Calculated properties

When rhombohedral B2NP in R3m is calculated with PET-MAD-S 1.6 (machine-learned potential), the formation enthalpy is -0.33 eV/atom.
When monoclinic Al2SbBi in Pm (Pm-type order, 44% pairs of dissimilar atoms) is calculated with SCAN (remark: doubtful: it includes the strain energy of another functional's geometry), the formation enthalpy is -0.09 eV/atom.
We ran PBE on trigonal MgCdNF in P3m1 and found that its formation enthalpy is -1.05 eV/atom.
When tetragonal Sr2ScBiO6 in P4/mmm is calculated with PBE, the formation enthalpy is -2.33 eV/atom.
When WSiC2 in P-4m2 is calculated with PBEsol, the formation enthalpy is 0.46 eV/atom.
We ran LDA on hexagonal Lu2GaScO6 in P-6m2 and found that its formation enthalpy is -3.49 eV/atom.
When ScAgHf2O6 in I-42m is calculated with PBE (remark: doubtful: it includes the strain energy of another functional's geometry), the formation enthalpy is -2.74 eV/atom.
We ran r2SCAN on hexagonal KCa4AsO3 in P-6m2 and found that its formation enthalpy is -2.12 eV/atom.
We ran r2SCAN+rVV10 on Ge2SbInSe5 in P3m1 and found that its formation enthalpy is -0.33 eV/atom.
When MnFePtPd in P4mm is calculated with PBE (remark: not the ground state), the formation enthalpy is -0.12 eV/atom.
When Sn3GeSi2N8 in Pm is calculated with PET-OMAD-S+D3(BJ) (machine-learned potential), the formation enthalpy is -0.33 eV/atom.
We ran TPSS on tetragonal InAlAsSb in P-4m2 and found that its formation enthalpy is -0.18 eV/atom.
We ran PBEsol on a 2D sheet of TiVTe4 and found that its formation enthalpy is -0.47 eV/atom.
When cubic Sn3Ge5 in P-43m is calculated with LDA, the formation enthalpy is 0.05 eV/atom.
We ran PBEsol on Ir4SiPd in P-6m2 (remark: doubtful: it includes the strain energy of another functional's geometry) and found that its formation enthalpy is 0.09 eV/atom.
When rhombohedral HfCrCN in R3m is calculated with rev-vdW-DF2 (remark: doubtful: it includes the strain energy of another functional's geometry), the formation enthalpy is -0.85 eV/atom.